compound  space group  system  theory  E<sub>vac</sub> − E<sub>F</sub> [eV]
MoRh3Zn2  P4/mmm  (101) surface, 10.9 Å film  DFT-PBEsol  4.4